Simulation summary

r2SCAN ΔSCF on r2SCAN+rVV10 geometries gives an N atom (bonded to 2 C and Hf) of intact adsorbed Hf(NEtMe)4 on bare Mo(110) slab (surface coverage 0.65 nm⁻²) (remark: not checked against measurements) an initial-state part of the N 1s shift (relative to N bonded to 2 C and Hf in gaseous Hf(NEtMe)4, after adding the adsorbate-free surface's work function) of 1.63 eV.